When an unsupported (100) nanosheet comprising 6 cationic layers of orthorhombic Pca21-HfO<sub>2</sub> (2 La_Hf (top cation layer) + 1 V_O per 1×2 cell, cell area 51 Å², clean slab, polar axis ∥ [001]) is calculated with LDA on r2SCAN+rVV10 geometries (remark: the same calculation in r2SCAN+rVV10 missed its lab check; the doped film is only metastable; the doped film is only metastable with the dopants in the middle), the segregation energy, E(La at site) − E(La at slab centre) is -1.526 eV per La.

We ran r2SCAN on r2SCAN+rVV10 geometries on an unsupported 6-cation-layer Hf<sub>0.5</sub>Zr<sub>0.5</sub>O<sub>2</sub> (101) slab cleaved from the tetragonal P42/nmc phase (indexed on a 3.6 × 3.6 × 5.2 Å cell, Hf and Zr in alternate planes, bare, doped with 2 La for Hf and 1 O vacancy per 45 Å² cell, dopants in the outermost cation layer) (remark: the same calculation in r2SCAN+rVV10 missed its lab check; the doped film is only metastable; includes the doped film's leaving its phase with the dopants in the middle) and found that its segregation energy, E(La at site) − E(La at slab centre) is -0.671 eV per La.

When a free-standing (-111) film of 6 cation layers cut from monoclinic (P21/c) ZrO2 (bare, doped with 2 La for Zr and 1 O vacancy per 44 Å² cell, dopants in the outermost cation layer) is calculated with PBEsol on r2SCAN+rVV10 geometries (remark: the same calculation in r2SCAN+rVV10 missed its lab check), the segregation energy, E(La at site) − E(La at slab centre) is -1.345 eV per La.